Simulation summary

With r2SCAN, we obtain for Ba2 La1 Nb1 O6 in I4/m a Bader volume averaged over Ba sites of 23.8 Å3, a Bader volume averaged over La sites of 17.7 Å3, a Bader volume averaged over Nb sites of 8.9 Å3 and a Bader volume averaged over O sites of 14.6 Å3.
With r2SCAN+U+rVV10, we obtain for KSrCoBr5 in C2/c a Bader volume averaged over K sites of 23.7 Å3, a Bader volume averaged over Sr sites of 19.5 Å3, a Bader volume averaged over Co sites of 14.2 Å3 and a Bader volume averaged over Br sites of 43.9 Å3.
With r2SCAN+rVV10, we obtain for CsBiMgI6 in P312 a Bader volume averaged over Cs sites of 40.9 Å3, a Bader volume averaged over Bi sites of 24.4 Å3, a Bader volume averaged over Mg sites of 6.6 Å3 and a Bader volume averaged over I sites of 53.1 Å3.
Calculations on Ge3 La3 Pd1 in Imm2 with r2SCAN yield a Bader volume averaged over La sites of 24.6 Å3, a Bader volume averaged over Pd sites of 23.5 Å3 and a Bader volume averaged over Ge sites of 27.1 Å3.
Calculations on Y3Ga4Al7 in C2/m with r2SCAN yield a Bader volume averaged over Y sites of 16.4 Å3, a Bader volume averaged over Ga sites of 27.4 Å3 and a Bader volume averaged over Al sites of 14.8 Å3.
Calculations on Ba1 Cu2 Si1 in Cmcm with r2SCAN yield a Bader volume averaged over Ba sites of 28.8 Å3, a Bader volume averaged over Cu sites of 18.4 Å3 and a Bader volume averaged over Si sites of 18.7 Å3.
With r2SCAN, we obtain for Ga2 Pd8 Si1 in C2/m a Bader volume averaged over Pd sites of 16.5 Å3, a Bader volume averaged over Ga sites of 11.3 Å3 and a Bader volume averaged over Si sites of 9.8 Å3.
With r2SCAN, we obtain for Co1 Cu1 Ir1 S4 in Imma a Bader volume averaged over Cu sites of 13.7 Å3, a Bader volume averaged over Co sites of 9.2 Å3, a Bader volume averaged over Ir sites of 15.1 Å3 and a Bader volume averaged over S sites of 18.6 Å3.